Simulation summary

compound	symmetry	method	result
ZnTiV(PO4)3	Cc	r2SCAN+U	elastic constant (C44) 60.9 GPa; elastic constant (C55) 49.0 GPa; elastic constant (C66) 41.8 GPa; elastic constant (C15) -6.6 GPa; elastic constant (C25) 6.8 GPa; elastic constant (C35) 25.8 GPa
CaIrBN	P4/nmm	r²SCAN	elastic constant (C11) 257 GPa; elastic constant (C12) 165 GPa; elastic constant (C13) 89.7 GPa; elastic constant (C33) 303 GPa; elastic constant (C44) 68.9 GPa; elastic constant (C66) 96.3 GPa
C16H14ClNO3S	P1, triclinic	r2SCAN+rVV10	elastic constant (C24) -2.6 GPa; elastic constant (C25) 0.1 GPa; elastic constant (C26) -3.0 GPa; elastic constant (C34) -0.6 GPa; elastic constant (C35) 3.4 GPa; elastic constant (C36) -1.6 GPa
CaSi2B2O8	P-1, triclinic	r²SCAN	elastic constant (C45) -6.9 GPa; elastic constant (C46) 9.2 GPa; elastic constant (C56) -6.3 GPa
GaCoPt2	I4/mmm, tetragonal	r²SCAN	elastic constant (C11) 292 GPa; elastic constant (C12) 188 GPa; elastic constant (C13) 163 GPa; elastic constant (C33) 304 GPa; elastic constant (C44) 81.7 GPa; elastic constant (C66) 138 GPa
V3O5F	Pm, monoclinic	r2SCAN+U	elastic constant (C46) -2.7 GPa
Ti8ON4	P-4m2, tetragonal	r²SCAN	elastic constant (C11) 323 GPa; elastic constant (C12) 213 GPa; elastic constant (C13) 131 GPa; elastic constant (C33) 327 GPa; elastic constant (C44) 115 GPa; elastic constant (C66) 65.5 GPa
TaMn2Se6	C2/m, monoclinic	r2SCAN+rVV10	elastic constant (C44) 34.9 GPa; elastic constant (C55) 24.2 GPa; elastic constant (C66) 14.1 GPa; elastic constant (C15) 9.5 GPa; elastic constant (C25) -0.5 GPa; elastic constant (C35) 22.8 GPa
LaPtSn	P-62m	r²SCAN	elastic constant (C11) 154 GPa; elastic constant (C12) 58.4 GPa; elastic constant (C13) 80.0 GPa; elastic constant (C33) 166 GPa; elastic constant (C44) 51.3 GPa
Nb2FeCa2O8	C2/c, monoclinic	r2SCAN+U	elastic constant (C11) 142 GPa; elastic constant (C12) 80.5 GPa; elastic constant (C13) 75.8 GPa; elastic constant (C22) 138 GPa; elastic constant (C23) 103 GPa; elastic constant (C33) 246 GPa
CdS	R3m, rhombohedral	r2SCAN+rVV10	elastic constant (C11) 86.9 GPa; elastic constant (C12) 54.6 GPa; elastic constant (C13) 47.2 GPa; elastic constant (C33) 95.2 GPa; elastic constant (C44) 13.8 GPa; elastic constant (C14) -3.8 GPa
Ca3Tl5	Cmcm	r²SCAN	elastic constant (C11) 61.3 GPa; elastic constant (C12) 31.6 GPa; elastic constant (C13) 24.3 GPa; elastic constant (C22) 48.8 GPa; elastic constant (C23) 28.1 GPa; elastic constant (C33) 52.9 GPa
FeMgP2O7	P-1, triclinic	r2SCAN+U	elastic constant (C24) 4.0 GPa; elastic constant (C25) 14.4 GPa; elastic constant (C26) 14.7 GPa; elastic constant (C34) 4.0 GPa; elastic constant (C35) 1.3 GPa; elastic constant (C36) -9.1 GPa
Ru2O5	C2/c, monoclinic	r²SCAN	elastic constant (C44) 172 GPa; elastic constant (C55) 69.3 GPa; elastic constant (C66) 92.4 GPa; elastic constant (C15) 28.3 GPa; elastic constant (C25) -20.1 GPa; elastic constant (C35) -16.4 GPa
EuKGeS4	P2_1, monoclinic	r2SCAN+rVV10	elastic constant (C46) 0.1 GPa
Cu4HfY	P4/mmm, tetragonal	r²SCAN	elastic constant (C11) 140 GPa; elastic constant (C12) 101 GPa; elastic constant (C13) 91.3 GPa; elastic constant (C33) 179 GPa; elastic constant (C44) 45.0 GPa; elastic constant (C66) 90.3 GPa